r2SCAN+rVV10 run on CuNaK4O2Se in P4/mmm finished: m_e* in the ab plane = 0.78 m₀, m_e* along c = 0.46 m₀
r2SCAN+rVV10 run on InPbBr2F in Pmmn finished: electron effective mass along [100] = 0.40 m₀, m_e*[010] = 0.49 m₀, m_e* along c = 0.54 m₀